Simulation summary

As2MgSn(11-20) slab in R3m, rhombohedral, 8.6 Å slab
functional: GGA-PBE
calculated Eg: 0.56 eV

aluminium nitride (AlN) in F-43m, cubic, (110)-oriented surface, 18.5 Å slab
functional: GGA-PBE
IP: 5.59 eV
experimental value: AlN (P63mc): ionisation energy 9.5 eV (air-exposed epitaxial film, unchanged after sputter and anneal, synchrotron ARUPS)

MoTe4W in C2/m, monoclinic, two-dimensional structure, 2 monolayers
functional: HSE06@PBE
calculated Eg: 1.43 eV

Ba in Fm-3m, (111) surface, 14.3 Å film
functional: r²SCAN
work function φ: 2.33 eV
experimental value: Ba (Im-3m): work function 2.48 eV (polycrystal, photoelectric)

SrCaTi2O6 in I-42m, neutral Ti vacancy, 40-atom cell
functional: TPSS
cell spin magnetic moment: 4 μB
maximum local spin moment: 0.375 μB

ferroelectric lithium metaniobate, neutral Li antisite on the Nb site, 40-atom supercell
functional: GGA-PBE
cell spin magnetic moment: 4 μB
maximum local spin moment: 0.755 μB

W2Mo5 in C2/m, (001) surface, 5.2 Å film
functional: GGA-PBE
mean density of states in a window of roughly ±0.2 eV centred on EF: 1.144 states/eV per atom

indium(II) sulfide (InS), two-dimensional structure
functional: GGA-PBEsol
a: 3.844 Å
length of lattice vector b: 6.658 Å
avg. NN distance rNN: 2.517 Å
thickness between the outermost atoms: 5.153 Å
mean nearest-neighbour (NN) distance of indium for a coordination number of 4: 2.582 Å

manganous sulfide (MnS) in Fm-3m, cubic, (001)-oriented surface, 14.9 Å slab
functional: GGA-PBEsol
remark: not the ground state
work function φ: 4.13 eV

Se2S7 in P1, As substituting for Se (site 2 of 2), 12.5% As
functional: PBE+D3(BJ)
cell spin magnetic moment: 0.999 μB
maximum local spin moment: 0.287 μB

N2TaZr(010) slab in C2/m, monoclinic, 6.1 Å slab
functional: r²SCAN
remark: doubtful: it includes the strain energy of another functional's geometry
surface energy γ: 2.39 J/m2

TaNbN2 in P-6
functional: SevenNet-0 (machine-learned potential)
formation energy per atom: -0.94 eV per atom